Calculations on FeOF in P42/m with r²SCAN+U (remark: without LO-TO splitting) yield a maximum zone-center phonon frequency (no LO-TO splitting) of 715 cm^-1. With r²SCAN, we obtain for AgNbTeO6 in P-31c (remark: has imaginary modes; without LO-TO splitting) a maximum zone-center phonon frequency (no LO-TO splitting) of 712 cm^-1.